First-principles data

HISS+SOC run on Lu2ZrO5 (001) (Cmcm, #63), 5.4 Å thick film finished: E_vac − E_VBM = 5.74 eV
SevenNet-0 (machine-learned potential) run on BaAgCuAs2 (P4/nmm, #129) finished: atomic volume = 21.8 Å3/atom
PBEsol+DMFT run on Rb2MgCrH6 (P-3m1, #164) finished: calculated VBM–CBM gap = 0.45 eV
HSEsol run on YScN2 (I41/amd, #141) finished: calculated minimum direct band gap = 0.927 eV
rVV10 run on Pt2Al3 (P-3m1, #164), Y atom occupying a Pt lattice site (YPt), 1 of 12 replaced finished: average DOS within approximately ±0.4 eV of the Fermi level = 0.222 states/eV per atom
DFT-PBEsol run on Ni2ZnAl2 (P4/mbm), neutral Al-on-Ni antisite, 30-atom cell finished: average DOS within approximately ±0.4 eV of the Fermi level = 0.261 states/eV per atom
vdW-DF-C09 run on CrFe4Rh (F-43m, #216), Au atom occupying a Rh lattice site (AuRh), 1 of 4 replaced (remark: doubtful) finished: average DOS within approximately ±0.4 eV of the Fermi level = 0.909 states/eV per atom, spin polarization ratio near the Fermi energy = -1.03 %, M_tot per cell = 22.29 μ_B, largest atomic spin magnetic moment = 2.082 μ_B
DFT-PBEsol run on InAlAsSb (Pmn21, #31) finished: formation energy from the elements = -0.17 eV/atom
DFT-r2SCAN run on Hf4InGa (P4/mcc), neutral In-on-Ga antisite, 24-atom cell, from the pure elements finished: formation energy E_f = 1.15 eV
r2SCAN+D3(BJ) run on HfZr3Se8 (R-3m), sheet, 1 layer finished: cleaving energy = 0.31 J m⁻²
MACE-MPA-0 (machine-learned potential) run on fergusonite YNbO4 (C2/c), Se substituting for Nb, 1 in 4 finished: substitution energy E_sub = 7.45 eV
MACE-MPA-0 (machine-learned potential) run on Fe6CoGe (C2/m, #12) finished: atomic volume = 11.9 Å3/atom